RPBE//r2SCAN+rVV10 gives H-capped 4H-SiC(000-1) with 12.2 H per nm² swapped for F (one H on every top C before exchange) (cell area 0.98 nm²) (remark: a rebuilt layer, which a real surface needn't reach; on the hexagonally stacked one of this polytype's two terraces; r2SCAN+rVV10 missed its lab check on level shifts) a change in the vacuum level from the unmodified surface, with potentials aligned deep in the slab of 4.20 eV.
HSE06//r2SCAN+rVV10 gives Si(110), with one H on each top Si atom, after adsorbing 9.6 H per nm² (1.25 nm² cell) (remark: a rebuilt layer, which a real surface needn't reach; r2SCAN+rVV10 missed its lab check on level shifts) a change in the vacuum level from the unmodified surface, with potentials aligned deep in the slab of 0.09 eV.
rev-vdW-DF2//r2SCAN+rVV10 predicts that Cl-covered GaN(10-10) at a coverage of 8.1 Cl atoms/nm², starting from the clean surface (cell area 0.99 nm²) (remark: a rebuilt layer, which a real surface needn't reach) has a change in the vacuum level from the unmodified surface, with potentials aligned deep in the slab of 1.90 eV.
HSE06//r2SCAN+rVV10 predicts that partially Br-substituted Ge(111):H (one H per top Ge atom, 2.4 H nm⁻² exchanged for Br) (cell area 1.25 nm²) (remark: r2SCAN+rVV10 missed its lab check on level shifts) has a change in the vacuum level from the unmodified surface, with potentials aligned deep in the slab of 0.80 eV.
HSE06//r2SCAN+rVV10 gives rearranged OH-terminated amorphous InGaZnO4 after adsorption of 6.9 HCl/nm² (cell area 1.16 nm²) (remark: a rebuilt layer, which a real surface needn't reach; one patch of a glass that a learned potential made) a change in the vacuum level from the unmodified surface, with potentials aligned deep in the slab of 1.76 eV.
rev-vdW-DF2//r2SCAN+rVV10 gives the hydroxylated monoclinic ZrO2(001) surface bearing 7.5 bridging OH/nm², after 7.5 OH/nm² were substituted by Cl (cell area 1.07 nm²) a change in the vacuum level from the unmodified surface, with potentials aligned deep in the slab of 0.96 eV.
RPBE//r2SCAN+rVV10 predicts that HBr-covered tetragonal SrTiO3(001), TiO2-terminated, at 5.0 HBr per nm², starting from the bare surface (cell area 1.21 nm²) (remark: a rebuilt layer, which a real surface needn't reach) has a change in the vacuum level from the unmodified surface, with potentials aligned deep in the slab of 1.30 eV.
RPBE//r2SCAN+rVV10 gives fluorinated anatase TiO2(001) with 4.7 terminal F per nm², after replacement of 0.8 O per nm² by 2 F each (cell area 1.28 nm²) (remark: a rebuilt layer, which a real surface needn't reach) a change in the vacuum level from the unmodified surface, with potentials aligned deep in the slab of 0.07 eV.
rev-vdW-DF2//r2SCAN+rVV10 predicts that a rearranged, otherwise clean β-Si3N4(0001) slab with HF adsorbed at an areal density of 2.7 nm⁻² (cell area 1.50 nm²) (remark: a rebuilt layer, which a real surface needn't reach) has a change in the vacuum level from the unmodified surface, with potentials aligned deep in the slab of -0.45 eV.
r2SCAN+rVV10 predicts that a GaAs(110) slab with 4.4 HCl per nm² adsorbed on its originally bare surface (cell area 1.35 nm²) (remark: this method missed its lab check on level shifts) has a change in the vacuum level from the unmodified surface, with potentials aligned deep in the slab of 1.03 eV.
rev-vdW-DF2//r2SCAN+rVV10 gives fluorinated monoclinic HfO2 (001) slab, 7.6 bridging F per nm², 3.8 O per nm² replaced by 2 F each (cell area 1.05 nm²) (remark: the starting surface has a lower form) a change in the vacuum level from the unmodified surface, with potentials aligned deep in the slab of 1.22 eV.
HSE06//r2SCAN+rVV10 predicts that initially bare rutile GeO2(110), after replacing 3.7 O per nm² by S (cell area 1.07 nm²) (remark: a rebuilt layer, which a real surface needn't reach; sensitive to the slab's thickness) has a change in the vacuum level from the unmodified surface, with potentials aligned deep in the slab of -0.18 eV.
RPBE//r2SCAN+rVV10 predicts that rearranged OH-terminated amorphous Al2O3 after adsorption of 3.6 HF/nm² (cell area 1.11 nm²) (remark: a rebuilt layer, which a real surface needn't reach; one patch of a glass that a learned potential made) has a change in the vacuum level from the unmodified surface, with potentials aligned deep in the slab of 0.84 eV.